La3Rh2In3 (space group P31m), neutral In-on-Rh antisite, 24-atom cell, from the pure elements by HSE (remark: doubtful: it includes the strain energy of another functional's geometry) -> formation enthalpy 0.92 eV
Sc4CdZnO8 (space group F-43m), neutral O vacancy (next to 3 Sc and 1 Zn), 28-atom cell, from the pure elements by MACE-MPA-0 (machine-learned potential) -> formation enthalpy 5.89 eV
TaNb5AsP5 (space group #1), P_i^{0}, 48-atom cell, from the pure elements by r²SCAN (remark: doubtful) -> formation enthalpy 3.24 eV
Hf6NiTe2 (space group #157), Ni_Hf^{0} (14-fold site), 27-atom cell, from the pure elements by HSE (remark: doubtful: it includes the strain energy of another functional's geometry) -> formation enthalpy 1.01 eV
Pd2Ni12Ge7 (space group #174), V_Ge^{0} (site 1 of 3), 42-atom cell, from the pure elements by PET-OMat-S (machine-learned potential) -> formation enthalpy 2.48 eV
Sr2CaCu2 (space group P4/mbm), neutral Ca vacancy, 30-atom cell, from the pure elements by r²SCAN -> formation enthalpy 0.72 eV
CaPt4Ge2 (space group #136), Ge_i^{0}, 28-atom cell, from the pure elements by GGA-PBEsol -> formation enthalpy 2.09 eV
Mg3CdZn2S6 (space group Cm), neutral Zn-on-Mg antisite (site 3 of 3), 36-atom cell, from the pure elements by MACE-MPA-0 (machine-learned potential) -> formation enthalpy 1.22 eV